Calculated properties

When Ge$_{5}$HfN$_{8}$ (space group R-3m) is calculated with DFT-PBEsol, the density is 7.282 g/cm³, the mean distance to the nearest neighbour is 1.949 Å, the lattice constant a is 5.955 Å, the lattice constant c is 14.56 Å and the mean distance from the Hf site to its 6 nearest neighbours is 2.121 Å.
When ordered Ge$_{0.25}$Si$_{0.75}$ (space group P3m1) (ε = +1.6% along [0001], all other strain components zero) is calculated with GFN1-xTB (tight binding), the lowest optical phonon at the zone centre (negative if imaginary) is 80.97 cm⁻¹.
We ran WC on a 2D sheet of GeBi$_{2}$S$_{2}$Te$_{2}$ (in-plane uniaxial ε = +3.2%, ⊥ shortest lattice translation, other dimensions kept constant) (remark: doubtful) and found that its ionization potential is 5.48 eV.
We ran DFT-PBE on RuCoNiSi$_{6}$ (space group I4mm) and found that its density of states within about 0.2 eV of the Fermi level is 0.346 states/eV per atom.
We ran DFT-PBE on a 2D sheet of ordered As$_{2}$Se$_{1.5}$S$_{1.5}$ (uniaxial strain of +1% parallel to the shortest primitive vector) (remark: doubtful) and found that its ionization potential is 5.64 eV.
When Nb3W2Mo2 (space group Fmm2) (+1.5% biaxial strain in the (001) plane) is calculated with DFT (LDA), the computed band gap is 0.00 eV.
We ran DFT-PBEsol on ordered Sn$_{0.75}$Si$_{0.25}$C (space group P-43m) ((001)-plane biaxial strain: +1%) and found that its density is 6.194 g/cm³, its mean distance to the nearest neighbour is 2.026 Å, its shortest distance from C to its first shell of neighbours is 1.935 Å, its longest distance from C to its first shell of neighbours is 2.178 Å and its strain normal to the (001) plane is -0.907 %.
When L12 Fe$_{3}$Ga is calculated with SevenNet-l3i5 (machine-learned potential) (remark: without LO-TO splitting), the top optical phonon is 251 cm⁻¹.
We ran HSEsol on ordered Sc$_{0.5}$In$_{0.5}$N (space group R-3m) and found that its computed band gap is 3.05 eV.
We ran DFT (LDA) on Si$_{2}$CGe (space group Cm) (biaxially strained by -1.5% in the (001) plane, cell otherwise fixed) and found that its density of states within about 0.2 eV of the Fermi level is 0.346 states/eV per atom.
We ran PW91 on LaBiTi$_{2}$O$_{6}$ (space group P4/mmm) (under an applied pressure of 12 GPa) and found that its computed band gap is 0.00 eV.
We ran DFT-PBE on HgGa$_{2}$S$_{4}$ (space group Ama2) (remark: doubtful: it includes the strain energy of another functional's geometry) and found that its energy relative to the I-4 order is 43.98 meV/atom.
We ran PET-OMat-S+D3(BJ) (machine-learned potential) on Mo$_{2}$SSe$_{2}$Te (space group Pm) (uniaxial strain ε = -1% along [010]) and found that its energy relative to the unstrained cell is 0.988 meV/atom and its uniaxial stress, positive in tension is -1.575 GPa.
When ordered Ga$_{0.5}$Al$_{0.5}$N (space group Pmc2$_{1}$) is calculated with DFT (LDA), the lowest optical phonon at the zone centre (negative if imaginary) is 142.6 cm⁻¹.
We ran DFT (LDA) on Ga (space group I-43d) and found that its density of states within about 0.2 eV of the Fermi level is 0.401 states/eV per atom.
We ran PBE+D3(BJ) on PtNiTe2 (space group R3m) (+0.5% biaxial strain in the (0001) plane) and found that its volume is 20.7 Å³ per atom.
When ZnO (space group P4$_{2}$/mnm) (ε = -2.25% along [100], all other strain components zero) is calculated with DFT-PBE, the computed smallest direct gap is 0.862 eV. Experiment gives unstrained ZnO (P63mc) a band gap of 3.2 eV (300 K).
When orthorhombic La$_{2}$Ti$_{2}$O$_{7}$ (space group Cmc2$_{1}$) (uniaxial strain ε = -1.2% along [010]) is calculated with PET-OMat-S+D3(BJ) (machine-learned potential), the energy relative to the unstrained cell is 1.107 meV/atom and the uniaxial stress, positive in tension is -2.386 GPa.
We ran r2SCAN+rVV10 on ScGaN2 (space group R-3m) and found that its mean electron mass is 0.52 electron masses.
We ran DFT-PBE on a 2D sheet of VSnS$_{2}$Se$_{2}$ (uniaxial strain ε$_{yy}$ = +1.5%, y in-plane and ⊥ shortest lattice vector) and found that its transverse strain in the plane is -0.328 %.
We ran DFT-PBE on SrTiSi$_{2}$ (space group Pmc2$_{1}$) (under an applied pressure of 2 GPa) and found that its volume is 21.8 Å³ per atom.
We ran DFT-PBE on Mn3Ir (space group P63/mmc) (-1.5% uniaxial strain along [1-100]) and found that its density of states within about 0.2 eV of the Fermi level is 1.107 states/eV per atom, its energy relative to the unstrained cell is 3.149 meV/atom and its uniaxial stress, positive in tension is -5.995 GPa.
We ran DFT-PBEsol on HfZrTiN$_{3}$ (space group Imm2) and found that its energy of formation is -1.93 eV per atom.
We ran PET-OMAD-S (machine-learned potential) on Sc$_{3}$Y$_{2}$GaN$_{6}$ (space group R3) and found that its elastic constant C44 is 98.48 GPa, its Poisson's ratio (Hill average) is 0.324, its longitudinal speed of sound in a polycrystal is 7.005 km/s, its transverse speed of sound in a polycrystal is 3.578 km/s and its elastic Debye temperature is 494.6 K.